Compound & Symmetry & Case & Functional & Remark & Result \\
\hline
AlGa$_{2}$PAs$_{2}$ & C2 & neutral Ga self-interstitial, 48-atom simulation cell, with respect to the elemental phases & rSCAN & doubtful: it includes the strain energy of another functional's geometry & formation energy 3.51 eV \\
Al$_{2}$Ca$_{2}$O$_{5}$ & Fmmm & Zn replacing Al (4-fold site), 1/8 substitution & r²SCAN+D3(BJ) & doubtful: the moment doesn't fit the electron count, so bands are partly filled on this k-mesh & net spin moment of the cell 0.778 μB; largest spin moment on one atom 0.074 μB \\